Calculated properties

cubic Hg1 Li1 Pt1 Ta1 (space group F$\bar{4}$3m); rSCAN; electron effective mass 1.62 electron masses
Ta3MnRh4 (space group I4/mmm); PET-OMat-S (machine-learned potential); shear modulus (Hill average) 89.88 GPa; Young's modulus (Hill average) 236.1 GPa; elastic constant C11 325.6 GPa; elastic constant C12 112.4 GPa; elastic constant C13 170.1 GPa; elastic constant C33 356.8 GPa
cubic B1 Rh3 Zr1 (space group Pm$\bar{3}$m); optB88-vdW; lowest optical phonon at the zone centre (negative if imaginary) 108.2 cm⁻¹
orthorhombic Cr1 Ir1 (space group Pmma); AM05 (remark: without LO-TO splitting); highest zone-center phonon 281 cm⁻¹
tetragonal Au4 Bi2 Ge1 S1 (space group I4/mmm); r2SCAN+D3(BJ)-ATM; volume 21.3 Å³ per atom
PtAl6 (space group C2/m); DFT-HSE06; elastic Debye temperature 376.8 K
CaMgAsCl (space group R-3m), at 3 GPa; rVV10; volume 23.1 Å³ per atom
monoclinic C1 N3 Nb2 Ti2 (space group Pm), on the lattice of Nb2W2CN3; DFT-r2SCAN; magnetic moment 0.26 μB per atom
monoclinic Ge1 Ti1 Zn2 (space group C2/m); DFT-r2SCAN; density of states within about 0.4 eV of the Fermi level 0.338 states/eV per atom; highest zone-centre vibration of the computed cell 290.2 cm⁻¹
cubic Ga1 Nb1 O4 (space group F$\bar{4}$3m); SevenNet-0 (machine-learned potential) (remark: without LO-TO splitting); highest zone-center phonon 981 cm⁻¹
monoclinic In2 O7 Si2 (space group C2/m), +2% uniaxial strain along [001], other dimensions held; DFT-HSE06; calculated smallest direct gap 4.671 eV; energy relative to the unstrained cell 3.623 meV/atom; uniaxial stress, positive in tension 4.808 GPa
chalcopyrite MgSiP$_2$ (space group I$\bar{4}$2d); PET-OMAD-S (machine-learned potential); shear modulus (Hill average) 30.97 GPa; Young's modulus (Hill average) 81.53 GPa; elastic constant C11 117.9 GPa; elastic constant C12 56.28 GPa; elastic constant C13 63.88 GPa; elastic constant C33 77.24 GPa
hcp Li (space group P6$_3$/mmc); BLYP; density of states within about 0.2 eV of the Fermi level 0.488 states/eV per atom; mean Fermi velocity 7.659 10⁵ m/s
tetragonal As2 Cs1 Mg2 Na1 (space group P4mm); MN15; calculated smallest direct gap 2.340 eV
monoclinic Br3 O1 W1 (space group C2/m), +1% uniaxial strain along [100]; DFT-HSE06; calculated band gap 0.00 eV
triclinic Cd1 Mg3 Se6 Zn2 (space group P1); DFT-r2SCAN; density 4.295 g/cm³; mean distance to the nearest neighbour 2.503 Å; lattice constant a 7.178 Å; lattice constant b 7.199 Å; lattice constant c 7.215 Å; mean distance from Mg to its 4 nearest neighbours 2.571 Å